Simulation summary

bare ruthenium(0001), reaction Ru(tmm)(CO)3 → Ru(tmm)(CO)2* + CO* (Ru(tmm)(CO)3 = tricarbonyl(trimethylenemethane)ruthenium) at a full inhibitor layer of benzotriazole (bound by benzotriazole → C6H5N3*; 1.9 per nm²), less one molecule per cell,, 1.57 nm² cell, gas at 10 Pa | transition-state theory on optB88-vdW//r2SCAN+rVV10 (remark: not checked against measurements; with estimated vibrations) | log k_b (base 10, backward reaction, s⁻¹) at 250 °C: 10.9 | log10 of the forward rate per site in s⁻¹ at 250 °C, ignoring the reverse reaction: 4.2
bare tungsten(110), reaction LaCp3 → C15H14La* + H* (by C-H scission; LaCp3 = tris(cyclopentadienyl)lanthanum), 1.13 nm² cell, gas at 10 Pa | transition-state theory on optB88-vdW//r2SCAN+rVV10 (remark: r2SCAN+rVV10 missed its lab check on sticking probabilities; crowded by its periodic images) | log k_b (base 10, backward reaction, s⁻¹) at 250 °C: 2.4 | lg of the reactive collision probability at the surface at 250 °C: 0.0
bare TiN(100), reaction RuO4 → RuO3* + O* at a full inhibitor layer of benzenethiol (bound by PhSH → C6H5S* + ½ H2; 2.8 per nm²), less one molecule per cell,, 1.78 nm² cell, gas at 10 Pa | transition-state theory on r2SCAN+rVV10 (remark: not checked against measurements; from a constrained structure, not a true saddle; other bonds change too; the inhibitors move aside, over an unknown barrier; with estimated vibrations) | log k_b (base 10, backward reaction, s⁻¹) at 250 °C: 8.1
amorphous HfO2 with 6.7 OH per nm², reaction [C6H5S]* + HfCl4 → Cl* + [C6H5S]HfCl3 at a full inhibitor layer of benzenethiol (bound by PhSH + OH* → C6H5S* + H2O; 4.2 per nm²), less one molecule per cell,, 1.19 nm² cell, gas at 10 Pa | transition-state theory on rev-vdW-DF2//r2SCAN+rVV10 (remark: not checked against measurements; from a constrained structure, not a true saddle; in the adsorbed product the ligand only bridges to the surface; one patch of a glass that a learned potential made; the products lie above the transition state; with estimated vibrations) | log k_b (base 10, backward reaction, s⁻¹) at 250 °C: 10.9